Simulation summary

Formula & Space group & Case & Theory & Remark & Result \\
\hline
diamond cubic elemental silicon & - & Re interstitial, charge -1, spin 1, about Td symmetry, nucleus: Re with 10 Si at 2.46 to 2.71 Å, part of the defect and with the most spin & DFT-HSE06 & transition-metal guests' couplings missed their lab check; sensitive to the k-mesh; the orbital term is left out, and may be large & principal ¹⁸⁷Re hyperfine coupling constant of smallest magnitude -60.9 MHz; intermediate-magnitude principal value of the ¹⁸⁷Re hyperfine tensor -60.9 MHz; largest-magnitude principal value of the ¹⁸⁷Re hyperfine tensor -60.9 MHz; core-polarization part of the isotropic ¹⁸⁷Re hyperfine coupling -443 MHz \\
pristine molybdenum (110) substrate & - & C atom (bonded to H and 2 C, and to 2 Mo of the surface) of intact adsorbed CoCp2, at a coverage of 0.89/nm² & r2SCAN ΔSCF on r2SCAN+rVV10 geometries & its lab check passed, but had no case like this; partly dissociated, with a bond stretched by over 18% & binding energy E_b of the carbon 1s level with respect to the Fermi energy after calibration to one experimental line 284.09 eV \\
appearance of H⁺ from gaseous Hf(O)H under electron impact (co-products: HfO + 2 e⁻) & - & - & B2GP-PLYP-D3(BJ)//ωB97X-D3(BJ) & not checked against measurements & 0 K thermochemical limit for the reaction 15.70 eV \\
amorphous oxide with a metal composition of In:Ga:Zn = 5:1:3 & - & In atom (bonded to 6 O; 3.58 Å from the defect) at an O vacancy (charge 0; the missing O was bonded to 2 In, 1 Ga and 1 Zn; nearest metals Ga at 1.7 Å, Zn at 1.7 Å, In at 2.5 Å, In at 3.0 Å and Ga at 3.5 Å) & LAK on r2SCAN geometries & such values missed their lab check, which had only other elements; a learned potential made the glass & C_Q (e²qQ/h) of ¹¹⁵In -277 MHz \\
S substituting for Si at the tetragonal WSi2(110)/Ti-terminated TiN(111) coincidence interface & - & one solute atom per 0.71 nm², with TiN strained 1.2% and 0.4% to fit a 4:9 surface-cell match at 0.2° rotation & RPBE & not checked against measurements; an idealized interface, with no sites tried inside the TiN & ΔE_seg for the lowest-energy segregation site, bulk WSi2 substitutional reference (negative = attractive) -1.46 eV \\
the gas-phase reaction SiH3Cl → SiH2 + HCl & - & - & ωB97M(2)//PBE0-D3(BJ) & - & 298 K reaction enthalpy 312.9 kJ mol⁻¹ \\
monoclinic tungstia & No. 14 & Ti interstitial & DFT-HSE06 & this charge state isn't settled & nearest-neighbor Ti-O distance (charge state +4) 1.94 Å; nearest-neighbor Ti-O distance (charge state +3) 1.92 Å \\
SOBr2⁻ + O dissociation channel of isolated SO2Br2⁻ & - & - & ωB97M-V//ωB97X-D3(BJ) & not checked against measurements & ΔE of dissociation at 0 K 4.41 eV \\
a-SiO2 (1 OH per 6 Si, Si36O75H6 supercell) & - & reaction Si-OH + HF → Si-F + H2O of one molecule with one Si-OH bond, single site chosen for a low-energy product: bond length 1.6 Å, Si under attack bound to 4 O, departing O bound to 1 H and 1 Si with a bond angle of 118° & r2SCAN+rVV10 & this method missed its lab check on reaction energies; the glass is a bond-switching model & energy change on reaction (starting from the free gas and the empty glass, by-product lost to the gas phase, negative if energetically favoured) -0.38 eV \\
an isolated pair of neutral Sn and Hg atoms & - & lowest electronic state found, spin-unrestricted & scalar-relativistic r2SCAN & - & total spin squared ⟨S²⟩ at an interatomic distance of 0.9 Å 0.00; total spin squared ⟨S²⟩ at an interatomic distance of 1 Å 0.00; total spin squared ⟨S²⟩ at an interatomic distance of 1.1 Å 0.00; total spin squared ⟨S²⟩ at an interatomic distance of 1.2 Å 2.01; total spin squared ⟨S²⟩ at an interatomic distance of 1.3 Å 2.01; total spin squared ⟨S²⟩ at an interatomic distance of 1.4 Å 2.01 \\
OH-terminated α-cristobalite SiO2(101), 4.9 single SiOH/nm² & - & reaction O-TaCl4* + GeH4 → O-TaHCl3* + GeH3Cl (ligand swap with a co-reactant; following O-H* + TaCl5 → O-TaCl4* + HCl; the grafted Ta is bonded to one O and one OH of the surface), surface cell area 1.63 nm² & transition-state theory on ωB97M-V//r2SCAN+rVV10 & not checked against measurements; the products lie above the transition state & log10 r (r in s⁻¹ per free site), from the gas phase at 1 Torr and 100 °C -8.5; log10 r (r in s⁻¹ per free site), from the gas phase at 1 Torr and 200 °C -6.1; log10 r (r in s⁻¹ per free site), from the gas phase at 1 Torr and 300 °C -4.5; log10 r (r in s⁻¹ per free site), from the gas phase at 1 Torr and 400 °C -3.3; log10 of the rate coefficient in s⁻¹ for crossing the barrier out of the adsorbed state at 100 °C -2.9; log10 of the rate coefficient in s⁻¹ for crossing the barrier out of the adsorbed state at 200 °C 0.2 \\
clean (0001) surface of ruthenium & - & reaction [C2F3O2]* + HfCp(NMe2)3 → NMe2* + [C2F3O2]Hf(C5H5)(NMe2)2* (HfCp(NMe2)3 = (cyclopentadienyl)tris(dimethylamido)hafnium) at a full inhibitor layer of CF3COOH (bound by CF3COOH → C2O2F3* + ½ H2; 6.3 per nm²), less one molecule per cell,, 1.57 nm² surface unit cell & r2SCAN+rVV10 & not checked against measurements; from a constrained structure, not a true saddle; the adsorbed precursor is ionized, so this holds only at about one per cell & E_a from the adsorbed state 4.45 eV \\
nitrogen vacancy (V_N) in the vicinity of the SiO2/GaN(1-100) interface & - & 1.8 Å into the GaN from interface 2, at a site bonded to 4 Ga, Fermi level at the VBM of GaN, against N2 molecules & HISS & one site in one model; not checked against measurements & E_form(q = +3) -1.18 eV; E_form(q = 0) 3.88 eV; E_form(q = -1) 7.51 eV; E_form(q = -3) 17.99 eV \\
GeHF2-GeH3 + F⁻ reaction in water (Ge-Ge cleavage, Ge cluster model) & - & microsolvated by 3 extra waters, 1 mol/L etchant, associative route & ωB97M-V/SMD//B3LYP-D4 & this method missed its lab check; B3LYP-D4 and ωB97M-V disagree, so the saddle may be misplaced; ωB97M-V's barriers for Ge and SiGe are far above those from measured etch rates & gas-phase electronic term ΔE‡_gas of the Gibbs energy of activation at 25 °C 21.9 kJ mol⁻¹; solvation contribution to the Gibbs free energy of activation (implicit solvent, 25 °C) 40.6 kJ mol⁻¹; ZPE correction to the activation free energy at 25 °C 6.0 kJ mol⁻¹; thermal contribution to the activation enthalpy (excluding zero-point energy) at 25 °C -1.8 kJ mol⁻¹; entropic contribution (−TΔS‡) to the Gibbs free energy of activation at 25 °C 58.9 kJ mol⁻¹ \\
W & Im-3m & in uniaxial strain normal to (110), lateral lattice held & DFT-PBEsol & past the first instability in r2SCAN & σ_true at 24% tensile strain 55.0 GPa; σ_true at 27% tensile strain 55.6 GPa; σ_true at 30% tensile strain 55.2 GPa; σ_true at 33% tensile strain 54.2 GPa \\
Si dangling bond with two N and one O back bonds near the Si(001)/Si4O5N2 interface & - & 1.9 Å into the amorphous Si4O5N2 from interface 1, total charge 0, reaction: Si-H + NH3 → Si-NH2 + H2 & HISS & one path at one site in one model; a route with other bond changes is lower; an end point may not be fully relaxed; more than one step, with one saddle converged; not checked against measurements & energy at the top of the reaction barrier, taking the isolated uncharged passivated site plus NH3 in vacuum as zero 2.45 eV \\
the aqueous reaction Si(CH3)3(OSiH3) + H2O2 → Si(CH3)3(OOH) + SiH3(OH) & - & undissociated molecules at 1 mol/L in pure water, no explicit solvent & PBE0-D3(BJ)/SMD//B3LYP-D4 & checked against only a few measurements & Gibbs free energy of reaction at 25 °C 22.4 kJ mol⁻¹ \\
rutile TiO2 supercell (8 formula units) with 1 Al substituting for Ti and 1 F for O & - & epitaxial (001) film at a biaxial strain of -2%, most stable of the arrangements tested, Cm phase & HSE06 on r2SCAN+rVV10 geometries & not checked against measurements & calculated band-gap energy 3.7 eV \\
4H-SiC & P63mc & O on C's site next to O on C's site, 4H polytype, charge -1, spin 1/2, on the hexagonal site of C and the hexagonal site of C, about C1 symmetry, nucleus: Si with 3 C at 1.94 to 1.98 Å and 1 Si at 2.35 Å, 2.9 Å from the atom with the most spin & PBEsol on HSE06 geometries & - & spin-up minus spin-down electron count in the atom's Voronoi cell 0.112 electrons \\
amorphous oxide with a metal composition of In:Ga:Zn = 2:2:1 & - & In atom (neighbours O at 2.17, 2.19, 2.22, 2.24, 2.24 and 2.25 Å; nearest metal Ga at 2.93 Å; 2.3 Å from the defect) at interstitial H (charge +1; as a hydroxyl; nearest metals In at 2.3 Å, Ga at 2.6 Å, In at 2.6 Å, In at 2.7 Å and Ga at 2.9 Å) & DFT-r2SCAN & such values missed their lab check, which had only other elements; a learned potential made the glass & C_Q (e²qQ/h) of ¹¹⁵In -112 MHz; η (EFG) 0.18 \\
gas-phase protolysis Ni(tmeda)Cl2 + HCOOH → Ni(tmeda)(HCOO)Cl + HCl & - & tmeda: tetramethylethylenediamine & ωB97X-V & - & newly formed Ni–O bond distance in product 1 2.07 Å; Ni–O Mayer bond order in the first product (new bond) 0.80; charge on Ni in the first product from Hirshfeld population analysis 0.31 e \\
amorphous In-Zn oxide (In:Zn = 5:1) & - & O atom (neighbours Zn at 1.97 Å (which has 4 O), In at 2.15 Å (5 O), In at 2.19 Å (5 O), In at 2.34 Å (6 O); 2.63 Å from the defect) at an O vacancy holding two H (charge +1; as two H on metals; the missing O was bonded to 4 In and 1 Zn; nearest metals Zn at 1.9 Å, In at 2.4 Å, In at 2.6 Å, In at 2.8 Å and In at 2.8 Å) & HSE06 on r2SCAN geometries & a learned potential made the glass; the structure isn't a minimum in HSE06; this form is never the stable one in HSE06 & isotropic hyperfine interaction constant of the ¹⁷O nucleus -15.8 MHz; ¹⁷O hyperfine coupling A_xx (smallest-magnitude principal value) -4.8 MHz; principal ¹⁷O hyperfine coupling constant of intermediate magnitude -5.0 MHz; ¹⁷O hyperfine tensor eigenvalue of greatest magnitude -37.7 MHz \\
tetragonal dimolybdenum nitride & No. 141 & Cu diffusion by exchange with a vacancy, on the Mo sublattice, in a pair with one Mo vacancy & optB86b-vdW on r2SCAN geometries & not checked against measurements; the host's order may not be its lowest; the perfect host can distort, which makes this less sure; may not be converged with the cell's size & E_b(solute–vacancy), with E_b > 0 for attraction -0.05 eV \\
rutile TiO2 with 2 Al for Ti and 1 O vacancy in 16 formula units & - & lowest arrangement found, (001) film at +2% biaxial strain, space group Cm, the ideal rutile cell's axes a ≤ b & DFT-PBEsol & the same calculation in r2SCAN+rVV10 missed its lab check; the rutile cell can't hold a distortion that may lower it; the cell is polar, so this may be a frozen ferroelectric's response; r2SCAN+rVV10 missed a lab check of how strain shifts anatase's soft mode; undoped rutile TiO2 comes out much too soft & soft-mode frequency (E ∥ a) 39 cm^-1; soft TO mode frequency for E ∥ b 39 cm^-1; frequency of the c-polarised soft phonon 39 cm^-1; soft-mode fraction of the ionic dielectric constant along a 0.75; relative contribution of the soft mode to the lattice dielectric constant along b 0.75; c-axis soft-mode contribution normalized to the c-axis ionic dielectric constant 0.64 \\